DFT results

HSE06 run on Cu2ZnSnS4 (space group I-42m), +0.75% uniaxial strain along [110] finished: mean transverse strain = -0.203 %